DFT results

## CdZnSnO4 (Pmma)
vdW-DF-cx results
average electron effective mass: 0.14 m_e

## HfPtSi (F-43m)
PBE results
average electron effective mass: 1.10 m_e

## rhombohedral ordered Mg0.5Cd0.5Se (R3m, rhombohedral), 4.5 GPa
PBEsol results
average electron effective mass: 0.13 m_e

## CsLiS (P63/mmc)
PBEsol results
average electron effective mass: 0.33 m_e

## trigonal Ag2PbBiI (P3m1, trigonal)
rev-vdW-DF2 results
remark: doubtful: the gap is so narrow that the bands may be inverted
average electron effective mass: 0.27 m_e

## rhombohedral Cu3TeS3Cl (R3m, rhombohedral)
PBEsol results
average electron effective mass: 0.58 m_e

## rhombohedral ordered AlP0.5Sb0.5 (R3m, rhombohedral), uniaxial strain ε = -2% along [0001]
WC results
average electron effective mass: 0.15 m_e

## tetragonal ordered Zr0.25Ti0.75O2 (P-4m2, tetragonal), 4 GPa
GFN1-xTB (tight binding) results
average electron effective mass: 1.12 m_e

## monoclinic Ag5Ti2F13 (C2/m, monoclinic)
PBE results
remark: doubtful
average electron effective mass: 3.30 m_e

## trigonal Sc3C2F (P-3m1, trigonal)
PBEsol results
average electron effective mass: 0.27 m_e

## HfSnS4 (P-3m1), at 0.5 GPa
LDA results
average electron effective mass: 0.41 m_e

## trigonal ordered In0.25Ga0.75N (P3m1, trigonal), uniaxial strain ε = -3% along [0001]
mBJ results
average electron effective mass: 0.22 m_e

## monoclinic diniobium pentoxide (Nb2O5) (P2/m, monoclinic), uniaxial strain ε = -3% along [010]
PBEsol results
average electron effective mass: 0.76 m_e
experiment: unstrained Nb2O5 (phase not stated): electron mass = 3 m_e (density-of-states)

## HfSiC2 (P63mc), +0.8% biaxial strain in the (0001) plane
PBE results
average electron effective mass: 0.54 m_e

## ZrSi2O6 (C222), on the lattice of GeSi2O6
PBE results
average electron effective mass: 0.79 m_e

## monoclinic Hf4S5TeSe2 (Cm, monoclinic)
r²SCAN results
average electron effective mass: 0.28 m_e